Computed values

Crystal	Space group	Case	Method	Remark	Result
Sc2S2Se	#71	under uniaxial strain of +2% in the [001] direction	HSE06	-	calculated minimum vertical band gap 2.658 eV
Ti3MoGe2	#164	-	PBEsol	-	formation energy per atom -0.56 eV/atom
CoCu3	#166	lattice parameters set to CoPt3 values	EAM (force field)	without LO-TO splitting	highest optical phonon frequency at Γ 201 1/cm
Co2CuAl5	#6	-	optB88-vdW	-	DOS within ~0.2 eV of EF 0.367 states/eV per atom